## amorphous In<sub>2</sub>O<sub>3</sub> (a-In<sub>2</sub>O<sub>3</sub>), In atom (bonded to 7 O; to 6 O without the defect; 2.60 Å from the defect) at interstitial H (charge -1; as a hydroxyl; nearest metals In at 2.6 Å, In at 2.7 Å, In at 2.8 Å, In at 2.8 Å and In at 2.9 Å)
r²SCAN results
remark: such values missed their lab check, which had only other elements; a learned potential made the glass; metals trap two of the electrons, and in HSE06 such forms are almost never as stable as charge +1; includes a lasting rearrangement of the glass
quadrupole coupling C_Q of ¹¹⁵In: 188 MHz
field-gradient asymmetry η: 0.56

## one Sc atom on free-standing graphene with a six-atom hole (one ring) whose 6 rim atoms each carry one F, where it lands
r2SCAN+rVV10 results
remark: the spin state depends on the k-mesh
Hirshfeld moment of Sc: 0.00 μB
net spin moment: 0.0 μB

## first intermediate in the aqueous cleavage of the Si-Si bond of SiH(OH)2-SiH3 (a cluster model of silicon) by HF with H3O⁺, 3 further explicit waters, etchant at 1 mol/L, its parts already together, associative path; at this point: adduct
ωB97M-V/SMD//B3LYP-D4 results
Si-Si Wiberg bond order (bond to the leaving group): 0.90
intrinsic atomic orbital charge on the central Si: 1.30 e
intrinsic atomic orbital charge on the leaving Si: 0.29 e
Si-F Wiberg bond order (new bond): 0.41

## rutile TiO2 (P42/mnm), Pd on Ti's site, charge +1, spin 1/2, about C1 symmetry, nucleus: O with 3 Ti at 1.92 to 2.05 Å, 2.76 Å from the atom with the most spin, mean of 2 alike
r2SCAN on HSE06 geometries results
remark: a lower, rearranged state exists; in a test radical the isotropic part was over 25% off the all-electron value
isotropic ¹⁷O hyperfine coupling a: -4.04 MHz
axial ¹⁷O hyperfine coupling b (A∥ = a + 2b): -4.72 MHz

## aqueous cleavage of the Si-C bond of SiF3-CH2SiH3 (a cluster model of SiC or SiCO) by F⁻ with NH4⁺, with 3 extra water molecules treated explicitly, 1 mol L⁻¹ preassembled etchant, via an associative pathway
PBE0-D3(BJ)/SMD//B3LYP-D4 results
remark: this method missed its lab check
Gibbs energy barrier at 25 °C (largest rise from the reactants or any minimum reached first, even off the path): 116.9 kJ/mol
log10 of the Eyring rate per bond in s⁻¹ (25 °C, 1 mol/L of preassociated etchant): -7.7

## amorphous phase of In-Ga-Zn-O with 3:1:1 cation stoichiometry, In atom (bonded to 5 O; 3.33 Å from the defect) at interstitial H (charge -1; as H on metal; nearest metals Zn at 1.6 Å, Ga at 1.8 Å, In at 3.1 Å, In at 3.3 Å and In at 3.3 Å)
HSE06 on r2SCAN geometries results
remark: such values missed their lab check, which had only other elements; a learned potential made the glass; usually not the lowest form at this charge
quadrupole coupling C_Q of ¹¹⁵In: 289 MHz

## GaP (F-43m) with O on 3.12% of the P sites (7.7×10²⁰ cm⁻³), periodic array of neutral dopants, at the undoped r2SCAN lattice, no spin-orbit coupling
r²SCAN results
remark: not checked against measurements
calculated mean energy of the impurity band in the gap (above the valence band edge): 1.28 eV
calculated bottom of the impurity band in the gap (above the valence band edge): 0.79 eV
calculated top of the impurity band in the gap (above the valence band edge): 1.41 eV
filling of the impurity band in the gap: 50 %
share on O of the impurity band in the gap: 8 %
share on O's neighbors of the impurity band in the gap: 37 %

## gas-phase dissociation Cr(CO)4(SMe2) → Cr(CO)4 + Me2S
ωB97M-V//ωB97X-D3(BJ) results
remark: not checked against measurements
bond dissociation energy at 0 K: 1.40 eV

## decomposition of CH<sub>3</sub>OH* into CH<sub>3</sub>O* and H* over Ir(111) with MeCp preadsorbed at 1.9 × 10¹⁴ cm⁻², surface cell area 1.61 nm²
r2SCAN+rVV10//rev-vdW-DF2 results
remark: the same calculation in rev-vdW-DF2 missed its lab check on clean surfaces' barriers; it binds differently on the clean surface; the clean surface's cell may differ in width
energy of the transition state less that on the clean surface, both relative to the gas: 0.08 eV

## N-site-doped GaN (P63mc, [Cl]/([Cl]+[N]) = 2.78%, N_Cl = 1.2×10²¹ cm⁻³), periodically repeated neutral dopants, lattice constants fixed at the undoped r2SCAN values, no SOC
HSE06 on r2SCAN geometries results
remark: this method missed its lab check
optical effective mass along c (undoped host with as many electrons in rigid bands): 0.538 m_e
optical effective mass perpendicular to c (undoped host with as many electrons in rigid bands): 0.606 m_e

## rhodium aluminide (Pm-3m), migration of the phosphorus interstitial, P2 atmosphere at 1 bar, treated as a dilute solid solution with no compound precipitation
r2SCAN + harmonic transition-state theory results
remark: not checked against measurements; the small cell strains the interstitial, raising its energy; the small cell strains the saddle, raising its energy
log10 of the permeability in atoms/(m s) (100 °C): -57.0
log10 of the permeability in atoms/(m s) (400 °C): -23.7
log10 of the permeability in atoms/(m s) (800 °C): -8.2

## the aqueous cleavage of the Ta-N bond of TaO(OH)2-NHTaO(OH)2 (a cluster model of the oxidised surface of a nitride of Ta) by HCl, 3 further explicit waters, etchant at 1 mol/L, its parts already together, a path on which the metal first binds the new group
LC-ωPBE-D3(BJ)/SMD//B3LYP-D4 results
remark: this method missed its lab check; includes the metal's uptake of water; the metal may hold too few waters; forms with a further bridge, which can be much lower, were left out
Gibbs energy of the reactant complex relative to the separated reactants (25 °C): -128.9 kJ/mol
Gibbs energy of the first transition state relative to the separated reactants (Ta-Cl forms, 25 °C): -116.4 kJ/mol
Gibbs energy of the intermediate relative to the separated reactants (with the bond whole and a new group other than water on the metal, 25 °C): -144.9 kJ/mol
Gibbs energy of the second transition state relative to the separated reactants (Ta-N breaks and H transfer, 25 °C): -93.9 kJ/mol
Gibbs energy of the product complex relative to the separated reactants (25 °C): -193.7 kJ/mol

## SiO<sub>2</sub> on (1-100) 4H-SiC, Si dangling bond (backed by three C) with added H (charge +1; spin moment 1 μB; 0.5 Å into the amorphous SiO2 from the interface; nearest its centre are H at 0.7 Å, Si at 0.7 Å and O at 2.0 Å) in a stack
PBEsol on HSE06 geometries results
remark: atoms' shifts narrowly missed their lab check; one small model of the interface; the defect has rebonded away from its first site
initial-state O 1s binding-energy shift caused by the defect (one atom 2.9 Å from the defect's centre): 1.02 eV
initial-state O 1s binding-energy shift caused by the defect (one atom 3.0 Å from the defect's centre): 0.51 eV
initial-state C 1s binding-energy shift caused by the defect (one atom 3.1 Å from the defect's centre): 1.46 eV
initial-state Si 2p binding-energy shift caused by the defect (one atom 3.1 Å from the defect's centre): 1.43 eV
initial-state O 1s binding-energy shift caused by the defect (one atom 3.2 Å from the defect's centre): 0.46 eV
initial-state Si 2p binding-energy shift caused by the defect (one atom 3.3 Å from the defect's centre, the lower in value of 2 sorts there): 0.47 eV

## Si2N2O (Cmc21), F on O's site next to F on O's site, charge -1, spin 1/2, about Cs symmetry, nucleus: F with 2 Si at 1.91 to 1.92 Å, part of the defect, 1.91 Å from the atom with the most spin
PBEsol on HSE06 geometries results
remark: this charge is never the stable one; in a test radical the isotropic part was over 25% off the all-electron value
isotropic ¹⁹F hyperfine coupling a: 394 MHz
axial ¹⁹F hyperfine coupling b (A∥ = a + 2b): 136 MHz

## clean In<sub>0.5</sub>Ga<sub>0.5</sub>As(110), C atom (bonded to 2 H, C and S) of intact adsorbed EtSH, θ = 0.69 nm⁻²
r2SCAN+rVV10 results
remark: the alloy is an ordered stand-in
bond length C-H: 1.09 Å
bond length C-C: 1.51 Å
bond length C-S: 1.83 Å
height above the adsorbate-free surface's top heavy atom: 2.2 Å

## gaseous InMe2(NSi2H6), name: (disilylamido)dimethylindium
binary-encounter-Bethe (BEB) theory on G0W0 levels//ωB97X-D3(BJ) results
remark: not checked against measurements
total electron-impact ionization cross section at 70 eV: 22.0 Å²
total electron-impact ionization cross section at 100 eV: 21.0 Å²
total electron-impact ionization cross section at 200 eV: 16.4 Å²
total electron-impact ionization cross section at 500 eV: 9.57 Å²
total electron-impact ionization cross section at 1000 eV: 5.80 Å²